First-principles data

We ran r2SCAN+DMFT at 600 K with no U on the anions on β-VTeO₄ and found that its optical absorption edge of the insulator at α = 5 μm⁻¹ from dynamical mean-field theory is 4.1 eV, its solar-weighted absorptance of the 200-nm-thick insulator film from dynamical mean-field theory is 29 %, its α(633 nm) from DMFT is 4.8 per μm, its R(633 nm) from DMFT is 16 % and its energy gap of the paramagnetic state in the DFT+DMFT calculation of optical properties is 1.5 eV.
We ran PBEsol+DMFT at 600 K with no U on the anions on zincblende CoO (No. 216) and found that its optical absorption edge of the insulator at α = 5 μm⁻¹ from dynamical mean-field theory is 2.8 eV, its α(633 nm) from DMFT is 2.6 per μm, its R(633 nm) from DMFT is 12 %, its energy gap of the paramagnetic state in the DFT+DMFT calculation of optical properties is 1.0 eV and its solar-weighted absorptance of the 200-nm-thick insulator film from dynamical mean-field theory is 33 %.
We ran r2SCAN+DMFT at 600 K with no U on the anions on murdochite-type Ni₆MnO₈ and found that its optical absorption edge of the insulator at α = 5 μm⁻¹ from dynamical mean-field theory is 3.5 eV, its share of incident solar energy absorbed by a 200 nm thin film in DMFT is 9.4 %, its α(633 nm) from DMFT is 0.0 per μm, its R(633 nm) from DMFT is 13 % and its energy gap of the paramagnetic state in the DFT+DMFT calculation of optical properties is 2.3 eV.
We ran PBEsol+DMFT at 600 K with no U on the anions on clinopyroxene CaCoSi₂O₆ and found that its optical absorption edge of the insulator at α = 5 μm⁻¹ from dynamical mean-field theory is 5.5 eV, its α(633 nm) from DMFT is 0.0 per μm, its R(633 nm) from DMFT is 8 %, its energy gap of the paramagnetic state in the DFT+DMFT calculation of optical properties is 3.5 eV and its solar-weighted absorptance of the 200-nm-thick insulator film from dynamical mean-field theory is 0.00 %.
When Na3V3O8 (C2/c) is calculated with r2SCAN+DMFT at 600 K with no U on the anions, the optical absorption edge of the insulator at α = 5 μm⁻¹ from dynamical mean-field theory is 2.1 eV, the share of incident solar energy absorbed by a 200 nm thin film in DMFT is 36.4 %, the α(633 nm) from DMFT is 3.5 per μm and the R(633 nm) from DMFT is 16 %.
We ran PBEsol+DMFT at 600 K with no U on the anions on hexagonal FeInO₃ and found that its optical absorption edge of the insulator at α = 5 μm⁻¹ from dynamical mean-field theory is 2.8 eV, its α(633 nm) from DMFT is 0.7 per μm, its R(633 nm) from DMFT is 14 %, its energy gap of the paramagnetic state in the DFT+DMFT calculation of optical properties is 1.1 eV and its share of incident solar energy absorbed by a 200 nm thin film in DMFT is 17 %.
We ran r2SCAN+DMFT at 600 K with no U on the anions on In₃CrO₆ (No. 148) and found that its optical absorption edge of the insulator at α = 5 μm⁻¹ from dynamical mean-field theory is 2.7 eV, its solar-weighted absorptance of the 200-nm-thick insulator film from dynamical mean-field theory is 23 %, its α(633 nm) from DMFT is 1.0 per μm and its R(633 nm) from DMFT is 17 %.
We ran PBEsol+DMFT at 600 K with no U on the anions on rhombohedral BiFeO₃ and found that its optical absorption edge of the insulator at α = 5 μm⁻¹ from dynamical mean-field theory is 2.6 eV, its α(633 nm) from DMFT is 0.4 per μm, its R(633 nm) from DMFT is 21 %, its energy gap of the paramagnetic state in the DFT+DMFT calculation of optical properties is 1.7 eV and its share of incident solar energy absorbed by a 200 nm thin film in DMFT is 19.1 %.
When Mg₆FeO₈ (No. 225) is calculated with PBEsol+DMFT at 600 K with no U on the anions, the optical absorption edge of the insulator at α = 5 μm⁻¹ from dynamical mean-field theory is 2.8 eV, the α(633 nm) from DMFT is 0.8 per μm, the R(633 nm) from DMFT is 14 %, the energy gap of the paramagnetic state in the DFT+DMFT calculation of optical properties is 0.7 eV and the solar-weighted absorptance of the 200-nm-thick insulator film from dynamical mean-field theory is 26 %.